Crystal	Symmetry	Method	Compression modulus [GPa]
La2RhPt3Si4	P-4m2	HSE06	159